According to HSEsol, monoclinic Ag16In15GaSe16S16 [C2] has a ΔEf of -0.54 eV atom⁻¹.
According to DFT-r2SCAN, the orthorhombic La2Au3Ge (101) surface [Fmmm] has a surface energy of 1.05 J m-2.
At the DFT-PBEsol level, orthorhombic LiBa4CaSi8B4O28 [Fmm2] shows a computed energy gap of 0.00 eV.
At the DFT-r2SCAN level, monoclinic La5Nb2O12 [C2/m] shows a computed smallest valence-to-conduction band separation at the same k-point of 1.03 eV and a computed band-gap energy (incl. SOC) of 1.00 eV.
According to DFT-r2SCAN, the (11-1) surface of TiSnO4 [P2/c] has a surface energy of 1.16 J m-2.
At the DFT-r2SCAN level, Ruddlesden-Popper Sr2ZrO4 [I4/mmm] shows a computed energy gap of 3.77 eV.
At the DFT-r2SCAN level, rhombohedral KScSe2 [R-3m] shows a modulus of elasticity in shear of 29 GPa and an E of 71 GPa.
At the DFT-r2SCAN level, tetragonal Pt2CuH2 [I4/mmm] shows a V/N of 9.8 Å³ per atom.
According to the study of adsorption in HSE06+D4 (starting from r2SCAN's structures), the triclinic CaGd4O7 (01-1) surface [P-1] has an adsorption energy E_ads of CO calculated using HSE06 with the D4 dispersion correction of -0.34 eV.
At the DFT-HSE06 level, monoclinic RbLaI4 [C2/c] shows a computed energy gap of 3.99 eV.
At the DFT-r2SCAN level, Al5Ti3N8 [R-3m] shows a D_calc of 4.61 g/cm^3, an E_hull (compound itself excluded from the hull) of 251 meV atom⁻¹, a cohesive energy Ec of 5.89 eV atom⁻¹ and a density of states at the Fermi level of 0.25 per eV per atom.
According to DFT-r2SCAN, hexagonal ScNi2Ga [P63/mmc] has a ΔEf of -0.57 eV atom⁻¹.
Measurements on LiInTe2 (I-42d) find a band gap of 1.46 eV (chalcopyrite). According to DFT-HSE06, chalcopyrite LiInTe2 [I-42d] has a computed energy gap of 2.32 eV.
According to r2SCANh, tetragonal Mg4Hg3SnSi8P16 [I-4] has a ΔEf of -0.29 eV atom⁻¹.
At the r2SCAN+rVV10 level, the (103) surface of SrRhBi2 [Immm] shows a vacuum work function of 3.51 eV.
At the DFT-r2SCAN level, the tetragonal CeAu2Al2 (100) surface [P4/nmm] shows a surface energy of 1.29 J m-2.
According to DFT (LDA), the fluorite-type PtSn2 (111) surface has a surface energy of 0.72 J m-2.
At the r2SCAN+rVV10 level, orthorhombic SmCrB4 [Pbam] shows a ΔEf of -0.66 eV atom⁻¹.
At the DFT-r2SCAN level, NdPd4As2 [P42/mnm] shows a V/N of 17.5 Å³ per atom.
According to DFT-r2SCAN, the hexagonal ZrTi2 (11-21) surface [P6/mmm] has a vacuum work function of 3.39 eV.
According to HSE06+D3, stannite CuZn2InS4 [I-42m] has a computed energy gap of 2.20 eV.
According to DFT-HSE06, BaSb2O(BO3)2 [P63/m] has a computed smallest valence-to-conduction band separation at the same k-point of 3.82 eV and a computed band-gap energy (incl. SOC) of 3.78 eV.
According to the study of a defect (r2SCAN+rVV10, against HSE06's band edges), C_As in tetragonal CdIn2SiAs4 [I-42m] has an energy of formation of the defect with the Fermi energy at the gap centre, in the growth limit that favours it of 2.78 eV.
At the DFT-r2SCAN level, rhombohedral La2O [R-3m] shows a V/N of 25.9 Å³ per atom.
According to DFT-r2SCAN, the hexagonal Zr4SiC3 (0001) surface [P63/mmc] (slab: large) has a DFT-r2SCAN adsorption energy of atomic chlorine of -3.51 eV.
At the DFT-r2SCAN level, monoclinic La5RuTe4 [C2/m] (elements: metals) shows a lowest antisite pair formation energy of -0.10 eV.
According to PBE0, triclinic Pb8Ge7SiF48 [P-1] has a ΔEf of -2.63 eV atom⁻¹.
At the HSE06+D3 level, tetragonal Cu2BeSnTe4 [I-4] shows a computed energy gap of 0.91 eV.
At the r2SCAN+rVV10 level, trigonal Ba2Cd6In [P-3m1] shows a V/N of 27.6 Å³ per atom.
According to DFT-r2SCAN, the monoclinic RhTa11N12 (010) surface [C2] has a surface energy of 2.28 J m-2.
At the DFT-HSE06 level, rhombohedral Sr4CaO5 [R-3m] shows a computed smallest valence-to-conduction band separation at the same k-point of 4.97 eV.
At the DFT-r2SCAN level, the (101) surface of Zr6CN2 [P42/mnm] shows a vacuum work function of 3.06 eV.